Calculated properties

When a PKA on the O sublattice of InGaZnO4 (layered, Ga/Zn-ordered structure, axes b < a < c, bonded to 3 In and 1 Zn, 182-atom cell at 0 K, kicked along [0.04 1 0.49], 31° from pointing at a bonded neighbour, on a line that passes 1.1 Å from the O atom 2.6 Å ahead, one trajectory after a recoil of 20.6 eV) is calculated with r²SCAN molecular dynamics (remark: may be off, as a trajectory didn't conserve energy well), the PE at 315 fs, referenced to the perfect lattice is 11.39 eV and the PE at 468.3 fs, referenced to the perfect lattice is 10.16 eV.

When a PKA on the Sb sublattice of AlSb [F-43m, #216] (bonded to 4 Al, 144-atom cell at 0 K, kicked along [0.17 -1 0.01], 48° from pointing at a bonded neighbour, on a line that passes 1.8 Å from the Al atom 4.8 Å ahead, one trajectory after a recoil of 14.3 eV) is calculated with HSE06 on r²SCAN geometries (remark: not checked against measurements), the maximum potential energy along the trajectory relative to the perfect crystal is 11.57 eV.

We ran RPBE on r²SCAN geometries on a PKA on the Ga sublattice of GaN [P63mc, #186] (wurtzite structure, bonded to 4 N, 192-atom cell at 0 K, kicked along [0.91 -0.22 -0.69 -1], 48° from pointing at a bonded neighbour, on a line that passes 0.9 Å from the N atom 4.5 Å ahead, one trajectory after a recoil of 29.7 eV) (remark: not checked against measurements) and found that its maximum potential energy along the trajectory relative to the perfect crystal is 21.85 eV.

When a PKA on the Ga sublattice of ordered In0.5Ga0.5As (CuAu-ordered zinc blende structure, bonded to 4 As, 144-atom cell at 0 K, kicked about 3° off [-1-1-1], 68° from pointing at a bonded neighbour, on a line that passes 2.2 Å from the In atom 3.5 Å ahead, one trajectory after a recoil of 7.57 eV) is calculated with r²SCAN molecular dynamics, the PE at 5.19 fs, referenced to the perfect lattice is 0.18 eV, the PE at 7.67 fs, referenced to the perfect lattice is 0.35 eV, the PE at 12.74 fs, referenced to the perfect lattice is 0.75 eV, the PE at 17.97 fs, referenced to the perfect lattice is 1.15 eV, the PE at 26.13 fs, referenced to the perfect lattice is 1.73 eV and the PE at 40.87 fs, referenced to the perfect lattice is 2.85 eV.